{"formula": "sulvanite Cu3NbTe4", "sg": "P-43m, no. 215", "xc": "r2SCAN meta-GGA", "remark": "signs depend on the cell's orientation", "second-order non-linear optical coefficient d14 [pm/V]": -35.3}